| Compound | Space group | Case | observed | Functional | Remark | ω_max(Γ) [cm-1] |
|---|---|---|---|---|---|---|
| Al3NPAs | #156 | under 8 GPa pressure | - | DFT-PBEsol | without LO-TO splitting | 706 |
| monoclinic Ga2O3 | - | under 5 GPa pressure | Ga2O3 (β, C2/m) at ambient pressure: highest zone-centre phonon = 766.7 cm⁻¹ (298 K, Ag(10), highest Raman-active mode) | DFT-r2SCAN | without LO-TO splitting | 784 |
| NiO2F2 | P-1 | - | - | rVV10 | without LO-TO splitting | 1185 |
| InPS2Se2 | P1 | - | - | PET-MAD-S 1.6 (machine-learned potential) | without LO-TO splitting | 519 |